DFT results

Q: What does MACE-MPA-0 (machine-learned potential) give for Au(Ni) in rhombohedral Ni3C in R-3c (site fraction 1/24)?
A: The substitutional energy is 1.60 eV.